Simulation summary

- Ba2 Ga1 Pd1 (space group No. 160): r²SCAN ΔH_f -0.55 eV per atom
- Ta2NbC2Si (space group I4mm): PET-MAD-S 1.6 (machine-learned potential) ΔH_f -0.40 eV per atom
- As6 Ga5 In2 Sb1 (space group No. 160): LDA (remark: doubtful: it includes the strain energy of another functional's geometry) ΔH_f -0.24 eV per atom
- Au1 Cl1 Na2 (space group No. 225): GGA-PBEsol ΔH_f -0.77 eV per atom